Computed values

At the HSE06 on r2SCAN geometries level, an In atom (bonded to 6 O; 3.50 Å from the defect) at an O vacancy holding two H (charge 0; as two H on metals; the missing O was bonded to 4 In; nearest metals In at 1.9 Å, In at 2.1 Å, In at 2.4 Å, In at 2.6 Å and In at 3.4 Å) in amorphous indium-zinc oxide (2:1 In:Zn) (remark: such values missed their lab check, which had only other elements; a learned potential made the glass; the sign means little, as η is near 1) shows a ¹¹⁵In NQCC (C_Q) of 277 MHz.

According to DFT-HSE06, the C interstitial near the SiO2/4H-SiC(11-20) interface (bonded to 1 C + 3 Si at q = +2 and 1 C + 3 Si at q = -2, 4H-SiC, 0.7 Å from interface 2) (remark: one site in one model; a metastable level; includes a wider rearrangement of the stack; the defect moves or rebonds away from this site; not converged with the cell's size; this method missed its lab check) has a (0/-1) charge transition level above the VBM of 4H-SiC of 2.93 eV, a 0/-1 transition level below the CBM of 4H-SiC of 0.21 eV, a Fermi level above the amorphous SiO2 VBM at which charge states 0 and -1 have equal formation energy of 5.04 eV, a conduction band minimum of amorphous SiO2 minus the (0/-1) charge transition level of 2.44 eV, a (-1/-2) charge transition level above the VBM of 4H-SiC of 2.06 eV and a -1/-2 transition level below the CBM of 4H-SiC of 1.07 eV.

At the HSE06 on r2SCAN geometries level, a Ga atom (bonded to 5 O; 2.42 Å from the defect) at interstitial H (charge -1; as a hydroxyl; nearest metals Ga at 2.4 Å, Ga at 2.7 Å, In at 2.8 Å, In at 3.0 Å and Ga at 3.1 Å) in amorphous In-Ga-Zn oxide (In:Ga:Zn = 1:4:1) (remark: such values missed their lab check; a learned potential made the glass; metals trap two of the electrons, and in HSE06 such forms are almost never as stable as charge +1) shows a C_Q(⁷¹Ga) of 12.5 MHz.

At the DFT-r2SCAN level, a Zn atom (bonded to 4 O; 2.96 Å from the defect) at interstitial H (charge -1; as H on metal; nearest metals Ga at 1.6 Å, Zn at 2.5 Å, Zn at 3.0 Å, Zn at 3.1 Å and Zn at 3.2 Å) in amorphous gallium-zinc oxide (2:1 Ga:Zn) (remark: not checked against measurements; a learned potential made the glass; usually not the lowest form at this charge; without the cell's charged background, about 0.2 eV higher per unit of positive charge; with the core hole its sign may differ) shows an initial-state Zn 1s core-level binding energy shift relative to the Zn average in the defect-free film of 0.57 eV and a Zn 1s BE shift (initial state only, same atom, defective minus pristine) of 0.35 eV.

At the DFT-HSE06 level, a cadmium–sulfur defect pair (Cd(Ga)–S(N)) in wurtzite gallium mononitride (charge +1, spin 1/2, about C1 symmetry, nucleus: Ga with 4 N at 1.93 to 1.95 Å, 1.95 Å from the atom with the most spin, the lower in isotropic coupling's size of 2 such) (remark: the isotropic part lacks core polarization) shows a ⁶⁹Ga isotropic hyperfine coupling of -82.3 MHz and a b(⁶⁹Ga) (axial hf term, A∥ = a + 2b) of 1.84 MHz.

At the r2SCAN on r2SCAN+rVV10 geometries level, a surface Si atom (bonded to Si and 2 Ge, and to N of the adsorbate; 0.6 Å below the adsorbate-free surface's top heavy atom) beside intact adsorbed aniline on buckled-dimer Si0.5Ge0.5(100)p(2×2) surface without adsorbates (θ = 0.82 nm⁻²) (remark: one random arrangement of the alloy) shows a ground-state QTAIM charge of Si of 0.40 e and a Bader charge on Si in the core-hole state, including the charge of the hole of -0.28 e.

According to r2SCAN molecular dynamics, one impact of a neutral 25 eV Ne atom on p(2×2)-reconstructed clean Si(100) with buckled dimers (0 K slab, normal-incidence trajectory whose line lies 1.79 Å from one Si at the top and 0.84 Å from another Si 1.4 Å under the top) (remark: one trajectory, not a mean) has a Ne projectile depth at deepest penetration (from the topmost host atom, positive downward) of 1.58 Å, a minimum projectile–Si separation during the impact of 1.40 Å and a maximum Si recoil energy in the slab of 4.31 eV.

At the r2SCAN on HSE06 geometries level, Mg on Si's site next to P on Si's site in beta-Si3N4 (space group P63/m) (charge +1, spin 1, about C1 symmetry, nucleus: Mg with 4 N at 1.91 to 1.98 Å, part of the defect, 1.98 Å from the atom with the most spin) shows a C_Q(²⁵Mg) of 4.40 MHz and a site spin magnetisation (Voronoi-cell integration) of -0.004 electrons.

According to DFT-HSE06, a tungsten–yttrium defect pair (W(Hf)–Y(Hf)) in monoclinic hafnium(IV) oxide (space group P21/c) (charge -1, spin 1, about C1 symmetry, nucleus: Y with 7 O at 2.17 to 2.36 Å, part of the defect, 3.31 Å from the atom with the most spin) (remark: hardly checked against measurements for such a metal; the isotropic part lacks core polarization) has a ⁸⁹Y isotropic hyperfine coupling constant of -1.35 MHz and a ⁸⁹Y uniaxial hyperfine constant (A∥ − a_iso)/2 of -0.15 MHz.

According to r2SCAN ΔSCF on r2SCAN+rVV10 geometries, a Cl atom (bonded to W, and to 3 Mo of the surface; one of 2 alike) of intact adsorbed WOCl4 on pristine molybdenum (110) substrate (θ = 0.89 nm⁻²) (remark: its lab check passed, but had no case like this; partly dissociated, with a bond stretched by over 18%; at best metastable, as a reacted form is lower) has an E_B(Cl 2p3/2) (E_F = 0, calibrated to one experimental line) of 199.47 eV.

At the DFT-r2SCAN level, an N dangling bond (backed by two Si) with added H near the interface of Si3N4 on Si(001) (0.1 Å into the amorphous Si3N4 from interface 2) (remark: one site in one model; a lower structure may be missing; not checked against measurements) shows a H binding energy, E_F at the top of the Si valence band, reference interstitial H 4.3 Å into amorphous Si3N4, positive when bound of 1.97 eV, a H passivation (binding) energy vs. interstitial H at 4.3 Å depth in amorphous Si3N4, E_F − E_V = E_g/2 in Si, positive if bound of 1.97 eV and an E_B for H relative to H_i 4.3 Å into a-Si3N4 (E_F at Si CBM, E_B > 0 bound) of 1.85 eV.

At the HSE06-D3(BJ)//r2SCAN+rVV10 level, the etch step *InCl + HCl(g) → *InCl-Cl + H (on 1 As) (HCl splitting its H-Cl bond; once the site has reacted with 1 HCl) on uncovered In0.5Ga0.5As (110) crystal face (1.46 nm² surface cell) (remark: not checked against measurements; a higher saddle may lie on the way; the alloy is an ordered stand-in; the saddle covers only a later part of the step) shows an E(TS) − E(adsorbed reactants) of 0.25 eV and an E(TS) − E(separated reactants) of -0.42 eV.